Task: estimate the r2SCAN result for C on Si's site near the interface of nitrided SiO2 on 4H-SiC(11-20) (in 4H-SiC, 3.7 Å from interface 2, site coordinated by 4 C) (remark: one site in one model; the same calculation in HSE06 missed its lab check).
Answer: effective correlation energy U for defect charge q = 0 3.00 eV and effective correlation energy U for defect charge q = -1 0.27 eV

Task: estimate the RPBE result for Li2RhGa intermetallic (space group F-43m) (remark: not checked against measurements).
Answer: square of the Drude plasma energy, (ħω_p)² 39.0 eV²